Computed values

compound  symmetry  case  functional  remark  defect formation energy [eV]
1T-PtSe2  P-3m1  neutral Se-on-Pt antisite, 27-atom cell, Pt-rich  r2SCAN+rVV10  doubtful: it includes the strain energy of another functional's geometry  2.72
SrTeO4  I41/a  neutral Te vacancy, 24-atom cell, from the pure elements  DFT-PBEsol  doubtful: it relaxed to a cell whose proportions differ from the given one's by over 8%  12.22
cubic NbOsSb  F-43m, No. 216  neutral Os monovacancy (V(Os)), 24-atom supercell, elemental reference states  DFT-PBEsol  -  3.03
monoclinic WMoS₃Te  Pm, No. 6  neutral Mo-on-W antisite defect (Mo(W)) (next to 5 S and 1 Te), 24-atom supercell, elemental reference states  DFT-r2SCAN  doubtful: it includes the strain energy of another functional's geometry  -0.33
Ca2AuAg  Fm-3m  neutral Au vacancy, 32-atom cell, from the pure elements  MS0  doubtful: it includes the strain energy of another functional's geometry  1.74
tetragonal Sr₂PdIn₂Sn₄  I4/mmm, No. 139  neutral Pd self-interstitial (Pdᵢ), 36-atom supercell, elemental reference states  DFT-HSE06  doubtful: it includes the strain energy of another functional's geometry  -0.34
rhombohedral Rb₅AgSb₂  R-3m, No. 166  neutral Rb monovacancy (V(Rb)) (next to 8 Rb and 6 Sb), 32-atom supercell, elemental reference states  MS1  doubtful: it includes the strain energy of another functional's geometry  0.68
Cd4HgZnS6  P3m1  neutral Cd interstitial, 36-atom cell, from the pure elements  PBEsol+D3  doubtful: it includes the strain energy of another functional's geometry  1.31
triclinic NaAuPbTe₂  P-1, No. 2  neutral Te monovacancy (V(Te)), 30-atom supercell, elemental reference states  DFT-PBEsol  -  1.58
tetragonal La₂Rh₃GaSi₄  P-4m2, No. 115  neutral Si self-interstitial (Siᵢ), 30-atom supercell, elemental reference states  DFT-HSE06  doubtful: it includes the strain energy of another functional's geometry  1.22
tetragonal ordered Mg₀.₇₅Zn₀.₂₅La  P4/mmm, No. 123  neutral La monovacancy (V(La)) (8-fold site), 32-atom supercell, elemental reference states  DFT-PBEsol  -  1.64
CsRb3K2Bi2  P3m1  neutral Cs-on-K antisite (next to 3 Bi, 3 Cs and 3 Rb), 32-atom cell, from the pure elements  vdW-DF-cx  doubtful: it includes the strain energy of another functional's geometry  -0.04
Sn5Ge3Si4  P3m1  neutral Sn vacancy (site 5 of 5), 36-atom cell, from the pure elements  vdW-DF2  doubtful: it includes the strain energy of another functional's geometry  -1.89
Zr4GaC3  P63/mmc  neutral Ga-on-Zr antisite (6-fold site), 48-atom cell, from the pure elements  MS-B86bl  doubtful: it includes the strain energy of another functional's geometry  5.42
tetragonal Cs₂RuCl₂Br₄  I4/mmm, No. 139  neutral H interstitial defect (Hᵢ), 36-atom supercell, elemental reference states  DFT-PBEsol  -  0.06
Cu2Si  P-62m  neutral Cu-on-Si antisite (site 1 of 2), 27-atom cell, Cu-rich  DFT-r2SCAN  -  -0.49